DFT results

Crystal & System & Theory & Remark & Energy change on moving the solute from an interstitial site in bulk Cu to the most stable segregation site [eV] \\
\hline
solute N atom at the [1-10] symmetric tilt CSL boundary Σ27(115) in fcc Cu & 1.00 nm² per solute atom & RPBE & the same calculation in r2SCAN missed its lab check & -0.49 \\